## HCHO* dissociation to CH₂* and O* on the Ru(0001) surface at a Cp precoverage of 1.9 nm⁻², simulation cell of 1.59 nm² in the surface plane
rev-vdW-DF2 results
remark: this method missed its lab check on clean surfaces' barriers; the clean surface's cell may differ in width
transition-state destabilization relative to the clean surface, both energies referenced to the gas (positive = less stable): 0.06 eV

## the reaction AlH3(N(CH3)3)* → AlH3* + N(CH3)3* on Mo(110) precovered with 2.3 (Cp) per nm², 1.75 nm² cell
RPBE//rev-vdW-DF2 results
remark: the clean surface was searched harder than the layer; the clean surface's cell may differ in width
transition-state destabilization relative to the clean surface, both energies referenced to the gas (positive = less stable): 0.03 eV

## reaction Ir(EtCp)(cod)* → Ir(cyclo[C(CHCH3)CHCHCHCH])(cod)* + H* on Ir(211) precovered with 5.5 H per nm², 1.82 nm² cell, cod: 1,5-cyclooctadiene
r2SCAN+rVV10//rev-vdW-DF2 results
remark: the same calculation in rev-vdW-DF2 missed its lab check on clean surfaces' barriers; the clean surface was searched harder than the layer
transition-state destabilization relative to the clean surface, both energies referenced to the gas (positive = less stable): 1.36 eV

## the reaction (CH3)2NNH2* → N(CH3)2* + NH2* on Rh(111) precovered with 1.9 (MeCp) per nm², 1.57 nm² cell
optB88-vdW//rev-vdW-DF2 results
remark: the same calculation in rev-vdW-DF2 missed its lab check on clean surfaces' barriers; the clean surface's cell may differ in width
transition-state destabilization relative to the clean surface, both energies referenced to the gas (positive = less stable): 0.38 eV